Calculated properties

RbBa2NpS5 (Immm, no. 71); r²SCAN+rVV10; me*: 3.10 m0
hexagonal NdPO4; r2SCAN meta-GGA; me*: 0.88 m0
C21H16N2 (P-1, no. 2); r²SCAN+rVV10; me*: 2.50 m0
CsRbSeO3 (P-3m1, no. 164); r2SCAN meta-GGA; me*: 2.00 m0
KCuPdF6 (P2); r2SCAN meta-GGA; me*: 34.00 m0
ZnTi2Sn2O7 (C2/c, no. 15); r²SCAN+rVV10; me*: 1.00 m0
Bi2ScS4Br (C2/m, no. 12); r²SCAN+rVV10; me*: 0.80 m0
CaPbCdCl6 (P-31c, no. 163); r²SCAN+rVV10; me*: 0.87 m0
CH5NTeZn (Pbca, no. 61); r²SCAN+rVV10; me*: 0.48 m0
MgCrO4 (Cmcm, no. 63); r2SCAN meta-GGA; me*: 3.10 m0
Ca3Sc2(SeO3)6 (R-3c, no. 167); r2SCAN meta-GGA; me*: 3.70 m0
TlNpVO6 (C2, no. 5); r2SCAN meta-GGA; me*: 6.10 m0
Cs2LiErBr6 (R-3m, no. 166); r²SCAN+rVV10; me*: 1.90 m0
NaNd3GeS7 (P63, no. 173); r2SCAN meta-GGA; me*: 0.94 m0
Na3NpS4 (P2/c, no. 13); r2SCAN meta-GGA; me*: 7.90 m0
Rb2Ra2O3 (C2/m, no. 12); r²SCAN+rVV10; me*: 0.43 m0